Calculated properties

TiSi in Pnma, S trapped at a vacancy of Si, S next to 7 Ti and 2 Si
functional: r2SCAN
remark: not checked against measurements
interstitial S–vacancy binding energy without zero-point correction (positive = attractive): 5.55 eV
ZPE-corrected binding energy of interstitial sulfur to the vacancy (positive for attraction): 5.57 eV

moly disilicide in I4/mmm, S bound to the Si vacancy, S next to 5 Mo and 9 Si
functional: PBEsol on rescaled r2SCAN geometries
remark: not checked against measurements
interstitial S–vacancy binding energy without zero-point correction (positive = attractive): 7.26 eV
S–vacancy binding energy (relative to interstitial S, positive for attraction, with r2SCAN ZPE correction): 7.28 eV

TaC in Fm-3m, S trapped at a vacancy of C, S next to 6 Ta and 12 C
functional: PBEsol on rescaled r2SCAN geometries
remark: not checked against measurements; the small cell strains the interstitial, raising its energy
interstitial S–vacancy binding energy without zero-point correction (positive = attractive): 5.84 eV
S–vacancy binding energy (relative to interstitial S, positive for attraction, with r2SCAN ZPE correction): 5.84 eV

trinickel silicide in Pm-3m, S bound to the Ni vacancy, S next to 11 Ni and 1 Si, one Si atom moved from its own site to a site of Ni
functional: r2SCAN
remark: not checked against measurements; the small cell strains the interstitial, raising its energy
interstitial S–vacancy binding energy without zero-point correction (positive = attractive): 3.58 eV
ZPE-corrected binding energy of interstitial sulfur to the vacancy (positive for attraction): 3.61 eV

ruthenia in P4$_2$/mnm, S bound to the O vacancy, S next to 3 Ru and 1 O
functional: RPBE on rescaled r2SCAN geometries
remark: not checked against measurements; run without spin, though r2SCAN would give the crystal moments
interstitial S–vacancy binding energy without zero-point correction (positive = attractive): 4.31 eV
S–vacancy binding energy (relative to interstitial S, positive for attraction, with r2SCAN ZPE correction): 4.35 eV

tungsten silicide in I4/mmm, S bound to the Si vacancy, S next to 5 W and 9 Si
functional: r2SCAN+rVV10 on rescaled r2SCAN geometries
remark: not checked against measurements
interstitial S–vacancy binding energy without zero-point correction (positive = attractive): 7.20 eV
S–vacancy binding energy (relative to interstitial S, positive for attraction, with r2SCAN ZPE correction): 7.24 eV

titanium disilicide in Cmcm, S bound to the Ti vacancy, S next to 8 Si
functional: PBEsol on rescaled r2SCAN geometries
remark: not checked against measurements
interstitial S–vacancy binding energy without zero-point correction (positive = attractive): 3.11 eV
S–vacancy binding energy (relative to interstitial S, positive for attraction, with r2SCAN ZPE correction): 3.14 eV

tantalum disilicide in P6$_2$22, S bound to the Si vacancy, S next to 5 Ta and 7 Si
functional: PBEsol on rescaled r2SCAN geometries
remark: not checked against measurements
interstitial S–vacancy binding energy without zero-point correction (positive = attractive): 6.34 eV
S–vacancy binding energy (relative to interstitial S, positive for attraction, with r2SCAN ZPE correction): 6.35 eV